First-principles data

Q: What does ωB97M-V//PBE0-D3(BJ) give for the gas-phase reaction IrCp(CO)(thf) → IrCp(CO) + THF (thf: tetrahydrofuran) (remark: not checked against measurements; a ground state's spin is unsure)?
A: The bond dissociation enthalpy (BDE) at 298 K is 105.3 kJ mol⁻¹, the Gibbs free energy of reaction at 298 K and 1 bar is 51 kJ mol⁻¹, the Gibbs free energy of reaction at 500 K and 1 bar is 12 kJ mol⁻¹ and the Gibbs free energy of reaction at 700 K and 1 bar is -26 kJ mol⁻¹.

Q: What does r2SCAN with half a core hole give for an O atom (neighbours In at 2.13 Å (which has 5 O), In at 2.24 Å (5 O), In at 2.29 Å (5 O), In at 2.52 Å (6 O); 2.71 Å from the defect) at an O vacancy (charge +2; the missing O was bonded to 3 In; nearest metals In at 2.2 Å, In at 2.4 Å, In at 2.6 Å, In at 3.2 Å and In at 3.6 Å) in amorphous-phase In2O3 (remark: such values missed their lab check; a learned potential made the glass)?
A: The ΔE_onset (O K-edge XAS, relative to the same atom without the defect) is 0.06 eV and the O K-edge XANES centroid shift (same atom, with defect minus without) is 0.10 eV.

Task: estimate the r2SCAN+rVV10 result for a rearranged form of bare monoclinic HfO2(001), after adsorbing 5.7 HBr per nm² (1.05 nm² cell) (remark: a rebuilt layer, which a real surface needn't reach; from a provisional projection).
Answer: ICOHP_avg,before of retained O–Hf back bonds for surface O that ends up bonded to 1 added H -6.63 eV and post-modification mean ICOHP of surviving back bonds to Hf at surface O bonded to 1 added H -4.66 eV

Q: What does DFT (LDA) give for wurtzite Al0.75Sc0.25N in which Mg replaces 6.25% of the cations and 2.08% of the N sites are left vacant for charge compensation (fully relaxed, single Al33Sc12Mg3N47 SQS)?
A: The open-circuit LA velocity along c, v_L^D is 8.80 km s⁻¹.

Task: estimate the transition-state theory on ωB97M-V//r2SCAN+rVV10 result for the reaction NH2* + butanal → N=C4H8* + H2O on AlN(0001) with 75% of the surface Al atoms bearing NH2 and 25% bearing NH3 (in-plane cell area 1.00 nm², pressure of the gas 10 Pa) (remark: r2SCAN+rVV10 missed its lab check on sticking probabilities; a higher saddle may lie on the way; a lower path may exist; a lower, reacted state exists; other bonds change too; the polar slab has an unscreened field; with estimated vibrations).
Answer: base-10 logarithm of the per-site net rate in s⁻¹ at 150 °C, assuming no competing reactions -22.0, base-10 logarithm of the per-site net rate in s⁻¹ at 250 °C, assuming no competing reactions -18.1, base-10 logarithm of the per-site net rate in s⁻¹ at 350 °C, assuming no competing reactions -15.4 and base-10 logarithm of the per-site net rate in s⁻¹ at 450 °C, assuming no competing reactions -13.5

Task: estimate the DFT-r2SCAN result for a vacancy of Zn in zinc-blende ZnS (F-43m) (in its lowest form at each charge) (remark: not checked against measurements).
Answer: isotropic elastic dipole in charge state -2 with the Fermi level at the VBM (positive for lattice expansion) -4.4 eV

Task: estimate the HSE06-D3(BJ)//r2SCAN+rVV10 result for the etch step (*N)2(*NH)SiCl + HCl(g) → (*N)2SiCl2···*NH2 (HCl adding across the Si-N back bond (to *NH)) on β-Si3N4(0001) with Cl and NH coverages of 6.0 and 6.0 nm⁻² (cell area 1.50 nm²) (remark: one edge is a state of the slab's back).
Answer: computed thin-slab bandgap (before the etch step, surface states included) 4.97 eV, slab HOMO energy vs. vacuum before the reaction step -7.06 eV, position of the slab's lowest empty level prior to reaction, with the vacuum level set to zero -2.09 eV, computed thin-slab band gap including surface states at the transition state 4.36 eV and computed band gap of the thin slab with adsorbed products, including surface states 4.86 eV

Q: What does r2SCAN with spin–orbit coupling + Boltzmann transport with a constant mean free path give for Ni5Sb2 (C2/m, no. 12) (r2SCAN-relaxed structure, b < c < a) (remark: not checked against measurements)?
A: The transverse orbital magnetoresistance Δρ/ρ at Bλ = 100 T nm (averaged over three axes) is 3.4 %, the transverse orbital magnetoresistance Δρ/ρ at Bλ = 1000 T nm (averaged over three axes) is 71 %, the longitudinal Lorentz-force magnetoresistance Δρ/ρ_0 (three-axis mean, B × mean free path = 100 T nm) is 1.9 % and the longitudinal Lorentz-force magnetoresistance Δρ/ρ_0 (three-axis mean, B × mean free path = 1000 T nm) is 31 %.

Q: What does r2SCAN+rVV10//rev-vdW-DF2 give for Cu(CF3C(O)CC(CF3)O)(cod) adsorbed on Al-terminated θ-CuAl2(001) (cod: 1,5-cyclooctadiene) (remark: the same calculation in rev-vdW-DF2 missed its lab check; some starts fell apart, so it may be short-lived)?
A: The energy of formation from Cu(s), CH4(g), H2O(g), HF(g) and H2(g) is 16.52 eV.

Q: What does r2SCAN-D4//ωB97X-D3(BJ) give for the gas-phase ligand exchange Rh(CH2CHCH2)3 + AlI3 → Rh(CH2CHCH2)2I + Al(CH2CHCH2)I2 (remark: not checked against measurements)?
A: The enthalpy of reaction at 298 K is 47.6 kJ mol⁻¹.

Task: estimate the ωB97M-V//ωB97X-D3(BJ) result for gaseous GeCl2Br2 (name: dibromodichlorogermane).
Answer: Br 4p AO contribution to the ionized MO (vertical ionization) 98 % and rms radius of the hole orbital for vertical ionization 2.2 Å

Q: What does DFT-r2SCAN give for a Zn atom (neighbours O at 1.89, 1.93, 2.09 and 2.23 Å; nearest metal Zn at 2.91 Å; 2.14 Å from the defect) at an O vacancy (charge +2; the missing O was bonded to 1 In, 1 Ga and 2 Zn; nearest metals Zn at 2.1 Å, Zn at 2.2 Å, Ga at 2.2 Å, In at 2.3 Å and Ga at 2.9 Å) in InGaZnO4 (amorphous, quench rate = 3 K/ps) (remark: such values missed their lab check; a learned potential made the glass)?
A: The ⁶⁷Zn quadrupole coupling C_Q (eQV_zz/h) is -30.1 MHz and the quadrupolar asymmetry is 0.60.